Computed values

| formula | symmetry | case | theory | remark | surface energy per unit area [J m-2] |
|---|---|---|---|---|---|
| MgHf2In3 | Cmmm | (100) surface, 6.2 Å film | BEEF-vdW | doubtful: it includes the strain energy of another functional's geometry | 1.36 |
| (110) GaAlAsSb surface | Pmc2_1 | 14.4 Å thick film | r2SCAN | - | 0.54 |
| (001) Na5InO4 surface | Pmmn | 10.9 Å thick film | r2SCAN | - | 0.83 |
| (100) Ir3Co surface | Imm2 | 8.1 Å thick film | HSE12s | doubtful: it includes the strain energy of another functional's geometry | 2.99 |
| (100) Ba3Sn2 surface | P4_32_12 | 13.1 Å thick film | PBEsol | - | 0.60 |
| (11-20) Y2PtTe surface | R3m | 12.4 Å thick film | PET-OMAD-S (machine-learned potential) | - | 1.00 |
| (001) Fe5C2 surface | C2/c | 12.2 Å thick film | MACE-MPA-0 (machine-learned potential) | - | 2.69 |
| Sr2Au2PAs | P-6m2 | (11-20) surface, 4.4 Å film | HSE06 | doubtful: it includes the strain energy of another functional's geometry | 0.77 |
| (10-10) Pd3AgCu2 surface | P-3m1 | 4.7 Å thick film | r2SCAN | - | 1.66 |
| (10-10) YNi2CuGa4 surface | R-3m | 3.5 Å thick film | HSE06 | doubtful: it includes the strain energy of another functional's geometry | 1.48 |
| (100) LaTiIr2Ga surface | I-4m2 | 4.1 Å thick film | r2SCAN | - | 1.53 |
| (11-20) 3R-CaGe2 surface | R-3m | 5.9 Å thick film | r2SCAN | - | 0.96 |
| GdNiAl | P-62m | (10-10) surface, 17.7 Å film | PBEsol | - | 1.58 |
| CrGa2Sb2 | Ibam | (010) surface, 17.5 Å film | optB86b-vdW | doubtful: it includes the strain energy of another functional's geometry | 0.56 |
| (11-20) RuCoNi2 surface | P-6m2 | 7.6 Å thick film | PET-OMat-S (machine-learned potential) | - | 2.40 |
| (010) NbCo surface | Pnma | 4.0 Å thick film | r2SCAN+rVV10 | - | 2.81 |
| (10-10) Ba2SrAu6 surface | P6/mmm | 21.4 Å thick film | HSE06 | doubtful: it includes the strain energy of another functional's geometry | 0.64 |
| (100) YNbN2 surface | Pnma | 14.0 Å thick film | AM05 | doubtful: it includes the strain energy of another functional's geometry | 2.82 |
| (100) Ta4In surface | C2/m | 6.8 Å thick film | PET-MAD-S 1.6 (machine-learned potential) | doubtful: the cells may differ in a second way, such as a distortion that only some of them made, so their differences needn't come from the stated change | 3.63 |
| (100) BaAg2GeS4 surface | I222 | 10.0 Å thick film | optB86b-vdW | doubtful: it includes the strain energy of another functional's geometry | 0.50 |
| (001) CaO2 surface | Immm | 9.1 Å thick film | LDA | doubtful: it includes the strain energy of another functional's geometry | 0.90 |
| (100) IrSi surface | P2_1/c | 16.8 Å thick film | r2SCAN+rVV10 | doubtful: it includes the strain energy of another functional's geometry | 2.05 |
| (001) PdAsS surface | P2_13 | 11.8 Å thick film | MACE-MPA-0 (machine-learned potential) | - | 0.47 |
| AgIn4 | I4/mmm | (110) surface, 7.0 Å film | SCAN+rVV10 | doubtful: it includes the strain energy of another functional's geometry | 0.51 |
| (110) MnRhCoSi surface | F-43m | 6.1 Å thick film | PBEsol | - | 2.11 |
| (0001) TaCo3 surface | P6_3/mmc | 10.3 Å thick film | HSE06 | doubtful: it includes the strain energy of another functional's geometry | 0.51 |
| Ni4Au2Sn7 | C2/m | (100) surface, 13.2 Å film | MACE-MPA-0 (machine-learned potential) | - | 0.72 |
| HfIrCuAl | F-43m | (110) surface, 4.4 Å film | r2SCAN-L | doubtful: it includes the strain energy of another functional's geometry | 1.67 |
| BaGeP2 | I-42d | (110) surface, 15.2 Å film | HISS | doubtful: it includes the strain energy of another functional's geometry | 0.50 |
| (11-20) Li2SrSe2 surface | P-3m1 | 8.6 Å thick film | r2SCAN | - | 0.60 |
| TaV5W4 | P4/mmm | (110) surface, 8.7 Å film | r2SCAN+SOC | doubtful: it includes the strain energy of another functional's geometry | 2.98 |
| (001) YAu2 surface | I4/mmm | 17.9 Å thick film | PET-MAD-S 1.6 (machine-learned potential) | - | 1.24 |